Calculated properties

Formula	Space group	Case	Theory	Remark	Highest optical phonon frequency at Γ [cm^-1]
orthorhombic ZnCdMg<sub>2</sub>Te<sub>4</sub>	Pmm2	sheared by +3.38% between the [010] and [100] axes	DFT (PBEsol)	without LO-TO splitting	263
monoclinic Zn<sub>2</sub>Cd<sub>3</sub>STe<sub>4</sub>	Cm	-	Stillinger-Weber (force field)	without LO-TO splitting	398
tetragonal Ga<sub>4</sub>Mg	I4/m	-	MACE-MPA-0 (machine-learned potential)	without LO-TO splitting	196
monoclinic Co<sub>2</sub>SbAsSe<sub>2</sub>	P2<sub>1</sub>	fixed Co<sub>2</sub>SbAsS<sub>2</sub> cell	PET-MAD-S 1.6 (machine-learned potential)	without LO-TO splitting	338
tetragonal Ga<sub>2</sub>ZnMgSr	I-4m2	at p = 3 GPa	DFT (PBEsol)	without LO-TO splitting	268
tetragonal ZnBeGe<sub>2</sub>N<sub>4</sub>	I-4	-	PET-OMat-S (machine-learned potential)	without LO-TO splitting	725
orthorhombic HgSO<sub>4</sub> (mercuric sulfate)	Pmn2<sub>1</sub>	-	PET-OMAD-S (machine-learned potential)	without LO-TO splitting	1099
trigonal V<sub>2</sub>SiMoC<sub>4</sub>	P3m1	(0001) in-plane biaxial strain of -1.5%, no out-of-plane cell relaxation	r2SCAN meta-GGA	without LO-TO splitting	781